DFT results

ordered BeZn0.5Cd0.5Se2 [Pm]; r2SCAN meta-GGA; crystallographic density Dx: 5.047 g/cm³; average nearest-neighbor distance: 2.307 Å; lattice parameter along the a axis: 5.523 Å; unit-cell edge length b: 3.866 Å; c-axis lattice parameter: 7.885 Å; lattice angle β of the conventional cell: 90.02 deg
rock-salt CsF, ε_biax = +1.5% in the (001) plane; r2SCAN meta-GGA; crystallographic density Dx: 4.535 g/cm³; average nearest-neighbor distance: 2.985 Å; shortest F–X distance (X in the first shell): 2.985 Å; distance from F to its farthest first-shell neighbor: 3.052 Å; perpendicular strain ε⊥ along the (001) normal: -0.723 %; vs measured: unstrained CsF (Fm-3m): density 4.64 g/cm³ (single crystal)